First-principles data

At the r²SCAN level, Nb_Al in wurtzite aluminium nitride [No. 186] (remark: the spin is unsure) shows a local moment on the Nb atom (charge -1, in its PAW sphere) of 1.64 μB.